Calculated properties

Formula  Symmetry  Case  Method  Remark  Workfunction [eV]
Pd4 Te1(001)  P-42$_{1}$c  8.6 Å film  r²SCAN  -  4.71
Al5 Ga1 La2(010)  Amm2  13.2 Å film  rev-vdW-DF2  -  3.58
ScPt2Zn  P4/mmm  (110) surface, 9.3 Å film  LDA  -  4.56
Fe1 Ir4 Ru1(110)  Pmmm  8.7 Å film  TASK  doubtful  5.03
Pt1 Ti1(100)  Pnma  10.1 Å film  r²SCAN  -  3.87
Fe1 Ta5(110)  P4/mmm  4.5 Å film  vdW-DF-cx  -  4.10
Co1 Cu1 Pt2(11-20)  R3m  5.3 Å film  GGA-PBEsol  -  5.06
Cu1 Ge1 Si1 Ti1(100)  P4/nmm  7.2 Å film  LDA  -  4.61
B1 Ir6 Sc2(111)  Fm-3m  18.4 Å film  r2SCAN+SOC  -  5.16
Sr5Ga2  C2/c  (001) surface, 4.0 Å film  GGA-PBEsol  -  2.57
Au1 Pt5 V4(110)  P4/mmm  3.8 Å film  r²SCAN  -  4.89
Ba1 Pt4 Si4  -  (100)-cut slab, about 13 Å thick (on the ordered crystal's own axes), with Pd for the outermost Pt  LDA  -  4.04